Simulation summary

rhombohedral AuCs3Rb2Sb2 [R-3m] by PBEsol -> elastic stiffness c13 4.66 GPa, elastic stiffness c33 38.46 GPa, elastic stiffness c44 4.09 GPa, ν_H 0.302, polycrystalline longitudinal sound velocity 2.219 km s⁻¹, aggregate shear-wave velocity V_S 1.181 km s⁻¹
NaInH4 [Cmcm] by PBEsol (remark: without LO-TO splitting) -> highest phonon wavenumber at q = 0 (without LO–TO splitting) 1689 cm^-1
orthorhombic Al3AsBP3 [Pmm2] by PBEsol (remark: without LO-TO splitting) -> highest phonon wavenumber at q = 0 (without LO–TO splitting) 621 cm^-1
Hf3TiCN3 [Amm2] by r²SCAN -> lattice parameter a 3.186 angstrom, unit cell dimension b 6.364 angstrom, c 8.969 angstrom, calculated density 11.64 g/cc, mean nearest-neighbour distance 2.219 angstrom
tetragonal ordered Sr0.25Ca0.75S [P4/mmm], +1.5% [110] uniaxial strain, lateral dimensions fixed by BEEF-vdW -> energy difference ΔE with respect to the unstrained lattice 1.701 meV per atom, σ (uniaxial, tension positive) 1.543 GPa
Nb4InSiC2 [P-6m2] by PBEsol -> average volume per atom 14.6 Å³ per atom
hexagonal GePdRu [P63/mmc] by optB88-vdW -> average volume per atom 15.0 Å³ per atom
cubic BaSnSr [F-43m] by PET-OMAD-S (machine-learned potential) -> B_0 25 GPa
orthorhombic ordered CdS0.5Se0.5 [Pmc21] by Stillinger-Weber (force field) -> average volume per atom 26.2 Å³ per atom
LaCu2Au [P4/mmm] by LDA -> formation energy 0.04 eV/atom
orthorhombic Cu3Ir [Pmmm] by AM05 -> aggregate shear-wave velocity V_S 2.221 km s⁻¹, elastic Debye temperature θ_D 323.5 K
rhombohedral PbSrTe2 [R-3m] by PBEsol -> formation energy -1.03 eV/atom
monoclinic As6PbSn5 [Cm] by r2SCAN+D3(BJ) -> average volume per atom 28.1 Å³ per atom
cubic Ta3W [Fm-3m], in the V3W lattice by r²SCAN -> density of electronic states g(E) within roughly 0.2 eV on either side of the Fermi level 0.738 states/eV per atom, ⟨v_F⟩ 8.313 10⁵ m/s, isotropically averaged Drude plasma energy 10.75 eV, mean ρ_0 × λ over crystal directions 4.225 10⁻¹⁶ Ω m²
tetragonal AuIrTi4 [P4/mmm] by PET-OMat-S (machine-learned potential) -> average volume per atom 16.4 Å³ per atom
tetragonal F4La2SrTe2 [I4/mmm] by PBEsol (remark: doubtful) -> static dielectric constant κ 16.4